Compound & Space group & System & Method & Remark & Ionization potential (IP) [eV] & experiment \\
\hline
rutile SnO2 (001) & P4_2/mnm & slab thickness = 4.8 Å & DFT (PBEsol) & - & 6.25 & SnO2 (P42/mnm): ionisation energy = 8.6 eV \\
AlGa2PAs2 (100) & I-4m2 & slab thickness = 5.9 Å & revPBE+D3 & - & 5.05 & - \\
LuYCl6 & C2 & 2D sheet, 3 ML & vdW-DF-cx & - & 7.99 & - \\
CdCa3O4 (110) & P4/mmm & slab thickness = 11.9 Å & DFT (PBEsol) & - & 4.19 & - \\
YKS2 (11-20) & R-3m & slab thickness = 10.1 Å & r²SCAN+D3(BJ) & - & 4.65 & - \\
wurtzite ZnTe (11-20) & P6_3mc & slab thickness = 8.7 Å & DFT (LDA) & - & 5.61 & ZnTe (F-43m): ionisation energy = 5.79 eV \\
Ga6TeSe3S2 & Cm & sheet, 1 layer & HSE06@PBE & doubtful & 6.43 & - \\
Ba2YNbO6 & Fm-3m & (110) surface, 6.0 Å film & DFT (PBEsol) & - & 5.03 & - \\